α-cristobalite SiO2(101) with 4.9 single silanols per nm², reaction O-SiH(NMe2)2* + NH3 → O-SiH(NH2)(NMe2)* + HNMe2 (co-reactant's ligand exchange; following O-H* + SiH(NMe2)3 → O-SiH(NMe2)2* + HNMe2; the grafted Si is bonded to one O of the surface), 1.63 nm² cell by ωB97M-V//r2SCAN+rVV10 (remark: r2SCAN+rVV10 missed its lab check on barriers; a higher saddle may lie on the way; the saddle covers only a later part of the step; the saddle may be that of another motion) → activation energy from the adsorbed state 0.65 eV, ETS − E(separated reactants) -0.01 eV, backward barrier from the adsorbed products 0.51 eV, overall reaction barrier, maximum energy rise from any state to a subsequent state, including product desorption 0.88 eV
C40 tantalum disilicide [P6_222, hexagonal] by r2SCAN+SOC + Boltzmann transport (remark: the same calculation in r2SCAN missed its lab check) → ρa(373 K), phonon-limited 52.2 μΩ-cm, ρc(373 K), phonon-limited 28.8 μΩ-cm, orientationally averaged phonon-limited resistivity at 373 K 41.1 μΩ-cm
4H-silicon carbide [P6_3mc, hexagonal], interstitial N atom, most favourable atomic arrangement for each defect charge by DD-r2SCAN (remark: not checked against measurements) → charge-state -1 relaxation volume, Fermi level pinned to the valence band edge 10.7 Å^3, charge-state -1 relaxation volume, Fermi level pinned to the conduction band edge 10.2 Å^3, strain derivative of the defect formation energy, dE_f/dε, for biaxial tension in the (001) plane, q = -1, EF at the VBM -373 meV/%, strain derivative of the defect formation energy for uniaxial stress along [100] (tensile strain positive), charge state -1, EF at the VBM, minimum over defect orientations -227 meV/%, upper limit over orientations of the formation energy vs. tensile strain slope, uniaxial stress along [100], charge -1, Fermi energy at the valence band edge 8 meV/%
dissociation of H from adsorbed SiH2OC(CH3)(CHC(CH3)(O)), leaving SiHOC(CH3)(CHC(CH3)(O))* with H* also adsorbed, at Mo(110) by rev-vdW-DF2 (remark: not checked against measurements) → reaction energy with each species adsorbed separately -0.22 eV
interstitial F in a non-crystalline In-Ga-Zn mixed oxide (In:Ga:Zn = 5:1:3 by moles of metal), charge -1, as a fluoride ion, with F bonded to In at 2.23 Å, In at 2.23 Å, Zn at 2.38 Å by r2SCAN meta-GGA (remark: a learned potential made the glass) → highest harmonic frequency from a partial Hessian of the defect atoms only 380 cm^-1, Bader charge on that F atom -0.82 e
the gas-phase reaction AlMe2(NHiPr) → AlMe2 + NHiPr by PBE0-D3(BJ) (remark: not checked against measurements) → enthalpy of bond dissociation at 298 K 408.2 kJ/mol, reaction entropy at 298 K and 1 bar 184 J/(mol K)
wurtzite AlN [P63mc], Bi on Al's site by HSE06 hybrid DFT (remark: spin-orbit coupling matters here, and is left out; the host's gap may be too narrow) → (2+/1+) level relative to the valence band maximum 1.95 eV, (2+/1+) level's depth below the conduction band minimum 3.65 eV, (1+/0) level relative to the valence band maximum 2.62 eV, (1+/0) level's depth below the conduction band minimum 2.98 eV
the gas-phase dissociative ionization e⁻ + TeMe(CF3) → Te(CF3)⁺ + CH3 + 2 e⁻ by r2SCAN-D4//ωB97X-D3(BJ) (remark: not checked against measurements) → thermochemical threshold at 0 K 11.31 eV